| compound | system | functional | remark | nearest-neighbor distance from the molecule's Mo to surface H [Å] | Bader charge of the adsorbate [e] |
|---|---|---|---|---|---|
| amorphous Si3N4 with surface densities of 4.3 NH2 and 4.3 NH per nm² | bis(tert-butylimido)bis(dimethylamido)molybdenum adsorbed, 2.33 nm² surface unit cell | r2SCAN+rVV10 | one patch of a glass that a learned potential made; the slab has a lower form | 3.03 | -0.01 |